Computed values

Formula & Space group & System & Functional & Remark & Result \\
\hline
monoclinic HfO2 & P21/c & Sc on Hf's site next to a vacancy of O, charge +2, spin 1/2, on the O site with 3 Hf at a mean 2.08 Å, about C1 symmetry, nucleus: Hf with 7 O at 2.04 to 2.26 Å, 4.61 Å from the atom with the most spin & DD-PBE0 on HSE06 geometries & - & net unpaired spin inside the atomic Voronoi polyhedron 0.002 electrons \\
4H-SiC & P63mc & Mg on Si's site next to Ti on Si's site, 4H polytype, charge 0, spin 1, on the quasi-cubic site of Si and the quasi-cubic site of Si, about C1 symmetry, nucleus: Ti with 4 C at 1.91 to 2.03 Å, part of the defect, 4.98 Å from the atom with the most spin & DD-PBE0 on HSE06 geometries & the ground state is unsure & net unpaired spin inside the atomic Voronoi polyhedron 0.036 electrons \\
wurtzite AlN & P6$_3$mc & Sr$_{\mathrm{Al}}$, charge +1, spin 1, about Cs symmetry, nucleus: N with 4 Al at 1.85 to 1.90 Å, 2.78 Å from the atom with the most spin, mean of 2 alike & r2SCAN on HSE06 geometries & - & net unpaired spin inside the atomic Voronoi polyhedron 0.058 electrons \\
diamond cubic Si & Fd-3m & Au on Si's site next to interstitial Na, charge +1, spin 1/2, about Cs symmetry, nucleus: Si with 3 Si at 2.33 to 2.36 Å and 1 Au at 2.42 Å, with the most spin, mean of 2 alike & r2SCAN on HSE06 geometries & the ground state is unsure & net unpaired spin inside the atomic Voronoi polyhedron 0.166 electrons \\
beta-Si$_3$N$_4$ & P6$_3$/m & Os$_{\mathrm{Si}}$, charge -1, spin 1/2, about Cs symmetry, nucleus: Si with 4 N at 1.67 to 1.78 Å, 2.71 Å from the atom with the most spin & PBEsol on HSE06 geometries & - & net unpaired spin inside the atomic Voronoi polyhedron 0.004 electrons \\
zinc-blende SiGe & F$\bar{4}$3m & Ga$_{\mathrm{Si}}$–V$_{\mathrm{Si}}$ complex, an ordered alloy, charge 0, spin 1/2, about C1 symmetry, nucleus: Ge with 3 Si at 2.40 to 2.41 Å, with the most spin & PBEsol on HSE06 geometries & - & net unpaired spin inside the atomic Voronoi polyhedron 0.228 electrons \\
rutile SnO2 & P42/mnm & Al on Sn's site next to Ta on Sn's site, charge +1, spin 1/2, about Cs symmetry, nucleus: Sn with 6 O at 2.07 to 2.08 Å, 4.6 Å from the atom with the most spin & DD-PBE0 on HSE06 geometries & - & net unpaired spin inside the atomic Voronoi polyhedron -0.001 electrons \\
alpha-Ge & - & Co$_{\mathrm{Ge}}$, at the measured lattice, charge -2, spin 3/2, about Td symmetry, nucleus: Ge with 4 Ge at 2.44 to 2.45 Å, 6.18 Å from the atom with the most spin, mean of 12 alike & r2SCAN on HSE06 geometries & - & net unpaired spin inside the atomic Voronoi polyhedron 0.015 electrons \\
HfZrO4 & Pc & La on Zr's site next to Ti on Hf's site, polar orthorhombic phase, Hf and Zr in alternate (001) planes, charge 0, spin 1/2, about C1 symmetry, nucleus: La with 8 O at 2.31 to 2.82 Å, part of the defect, 4.44 Å from the atom with the most spin & PBEsol on HSE06 geometries & a lower, rearranged state exists & net unpaired spin inside the atomic Voronoi polyhedron 0.021 electrons \\
Si$_2$N$_2$O & Cmc2$_1$ & Cr$_{\mathrm{Si}}$, charge 0, spin 1, about C1 symmetry, nucleus: Si with 1 O at 1.62 Å and 3 N at 1.71 to 1.73 Å, 2.98 Å from the atom with the most spin, mean of 3 alike & r2SCAN on HSE06 geometries & - & net unpaired spin inside the atomic Voronoi polyhedron 0.009 electrons \\
m-ZrO$_2$ & - & Ca$_{\mathrm{Zr}}$–Cl$_{\mathrm{O}}$ complex, charge -2, spin 1/2, on the O site with 3 Zr at a mean 2.09 Å, about C1 symmetry, nucleus: Zr with 7 O at 2.06 to 2.29 Å, 5.56 Å from the atom with the most spin & r2SCAN on HSE06 geometries & - & net unpaired spin inside the atomic Voronoi polyhedron 0.007 electrons \\
zinc-blende InP & F-43m & P on In's site, charge +1, spin 1/2, about C3v symmetry, nucleus: P with 1 P at 2.28 Å and 3 In at 2.62 to 2.66 Å, 3.98 Å from the atom with the most spin, mean of 3 alike & HSE & its structure isn't quite that of the measured centre & net unpaired spin inside the atomic Voronoi polyhedron 0.070 electrons; net s-electron spin within the atom's projector augmented-wave sphere 0.004 electrons; spin-up minus spin-down p occupation in the atom's PAW sphere 0.028 electrons; d-orbital spin population in the atom's PAW sphere 0.002 electrons \\
hexagonal La$_2$O$_3$ & - & Zr$_{\mathrm{La}}$–H$_{\mathrm{i}}$ complex, charge +1, spin 1/2, about C1 symmetry, nucleus: La with 7 O at 2.34 to 2.84 Å, 4.78 Å from the atom with the most spin & PBEsol on HSE06 geometries & this charge is never the stable one & net unpaired spin inside the atomic Voronoi polyhedron 0.008 electrons \\
alpha-Al2O3 & R-3c & Ir on Al's site, charge +3, spin 3/2, about C3 symmetry, nucleus: Ir with 6 O at 1.87 to 1.94 Å, part of the defect and with the most spin & DD-PBE0 on HSE06 geometries & - & net unpaired spin inside the atomic Voronoi polyhedron 1.622 electrons \\
HfSiO$_4$ & I4$_1$/amd & La$_{\mathrm{Hf}}$–H$_{\mathrm{i}}$ complex, charge +2, spin 1, about C1 symmetry, nucleus: Si with 4 O at 1.60 to 1.65 Å, 1.65 Å from the atom with the most spin & DD-PBE0 on HSE06 geometries & the defect's images may have set the spin's place & net unpaired spin inside the atomic Voronoi polyhedron -0.008 electrons \\
α-GaN & - & Mn$_{\mathrm{Ga}}$–P$_{\mathrm{N}}$ complex, charge 0, spin 2, about C3v symmetry, nucleus: Ga with 4 N at 1.93 to 1.98 Å, 2.86 Å from the atom with the most spin, mean of 3 alike & DD-PBE0 on HSE06 geometries & - & net unpaired spin inside the atomic Voronoi polyhedron 0.004 electrons \\
monoclinic Ga$_2$O$_3$ & - & Fe$_{\mathrm{Ga}}$–Zr$_{\mathrm{Ga}}$ complex, charge +1, spin 5/2, on the Ga site with 6 O at a mean 2.00 Å and the Ga site with 6 O at a mean 2.00 Å, about C1 symmetry, nucleus: Zr with 6 O at 2.01 to 2.17 Å, part of the defect, 3.13 Å from the atom with the most spin & PBEsol on HSE06 geometries & - & net unpaired spin inside the atomic Voronoi polyhedron 0.007 electrons \\